* monoclinic HfO2 (P21/c), C on O's site next to N on O's site, charge +2, spin 1/2, on the O site with 3 Hf at a mean 2.08 Å and the O site with 3 Hf at a mean 2.08 Å, about C1 symmetry, nucleus: Hf with 5 O at 2.05 to 2.15 Å, 1 N at 2.25 Å and 1 C at 2.27 Å, 2.27 Å from the atom with the most spin: HSE06 (remark: hardly checked against measurements for such a metal; the orbital term is left out, and may be large; the isotropic part lacks core polarization) principal ¹⁷⁷Hf hyperfine value (smallest in size) 13.2 MHz, principal ¹⁷⁷Hf hyperfine value (middle in size) -28.7 MHz, principal ¹⁷⁷Hf hyperfine value (largest in size) -37.5 MHz